Calculated properties

Task: estimate the HISS result for a Ge dangling bond backed by two Si and one Ge near the interface of SiO2 on relaxed Si0.75Ge0.25(001) (0.9 Å into the Si0.75Ge0.25 from interface 1, total charge 0, reaction: Ge• + HCl → Ge-Cl + H) (remark: one path at one site in one model; the released atom ends up bonded, not free; an end point may not be fully relaxed; the path dips below its end; the products have a lower arrangement; not checked against measurements).
Answer: energy of the final state with respect to the neutral dangling bond plus free HCl 0.76 eV